Computed values

## hexagonal VMoP2 (vanadium molybdenum phosphide) (P63/mmc)
r²SCAN results
formation enthalpy: -0.8 eV atom⁻¹

## cubic zirconium monochloride (ZrCl) (P-43m)
r2SCAN+rVV10 results
total magnetic moment per atom: 0.0 Bohr magnetons per atom

## hexagonal Tm-Mn-Ga-Sn compound TmMn6Ga2Sn4 (P6/mmm)
r²SCAN results
remark: 4f moments left out
maximum local magnetic moment: 3.55 Bohr magnetons
saturation magnetisation μ_0M_s: 0.00 T
magnitude of the spin polarisation P at the Fermi energy: 0.0 %
energy gain of the FM state over the most stable alternative spin configuration: -4 meV per magnetic atom

## ZrMnSb (F-43m)
r²SCAN results
V/N: 21 Å^3/atom

## MgP2O6 (I-42m)
r²SCAN results
formation enthalpy: -2.5 eV atom⁻¹

## monoclinic RbNaSc2O4 (rubidium sodium scandium oxide) (C2/m)
HSE results
calculated lowest direct bandgap: 5.21 eV

## tetragonal Mn4CrS5 (manganese chromium sulfide) (I-4)
r2SCAN+rVV10 results
formation enthalpy: -1.0 eV atom⁻¹

## LuAgTe2 (P2/m)
r2SCAN+rVV10 results
V/N: 30 Å^3/atom